First-principles data

* I4_1md NbP (103)/Fm-3m CaS (100) stack, fit 2: r2SCAN+rVV10 (remark: this method failed a lab check: work of separation) W_sep 0.566 J/m^2
* Pm-3m LaSn3 (100)/Fm-3m NaF (100) stack: r2SCAN+rVV10 (remark: this method failed a lab check: work of separation) W_sep 0.386 J/m^2